Simulation summary

compound  space group  case  functional  result
MoMn₃B₄  Pm, No. 6  double counting: fixed, kelvin: 600  PBEsol+DMFT at 600 K with a fixed double counting, paramagnetic  band gap of the paramagnetic state from DMFT 0.0 eV; maximum persistent local magnetic moment along one axis in the paramagnetic state (DMFT) 1.8 μ_B; largest instantaneous local magnetic moment along one axis from DMFT 2.57 μ_B
CaLaNi2Sb2  P63/mmc  -  PBEsol+DMFT at 600 K with a fixed double counting, paramagnetic  band gap of the paramagnetic state from DMFT 0.0 eV; mass enhancement m*/m from DFT+DMFT 1.3; DMFT Sommerfeld coefficient C_el/T per formula unit 8.3 mJ/(mol K²); largest instantaneous local magnetic moment along one axis from DMFT 0.94 μ_B; maximum persistent local magnetic moment along one axis in the paramagnetic state (DMFT) 0.1 μ_B